homogeneous gas-phase protolytic reaction between Ga(C<sub>2</sub>H<sub>5</sub>)F<sub>2</sub> and HF producing GaF<sub>3</sub> and C<sub>2</sub>H<sub>6</sub> / PBE0-D3(BJ)//ωB97X-D3(BJ) / enthalpy of reaction at 298 K: -54.3 kJ/mol